{"compound": "SiO2(101) in the α-cristobalite phase functionalized with Si-H groups at 4.9 nm⁻²", "system": "reaction Si-H* + MoOCl4 → Si-Cl* + MoHOCl3, 1.63 nm² supercell, gas pressure 10 Pa", "method": "transition-state theory on rev-vdW-DF2//r2SCAN+rVV10", "remark": "this method missed its lab check on sticking probabilities", "Arrhenius activation energy E_a with the adsorbed state as initial state, T = 250 °C [eV]": 1.09, "base-10 logarithm of the unimolecular rate constant from the adsorbed state in s⁻¹ at 250 °C": 1.7, "log k_b (base 10, backward reaction, s⁻¹) at 250 °C": 0.1, "log10 γ (γ = reaction probability per collision) at 250 °C": -12.0}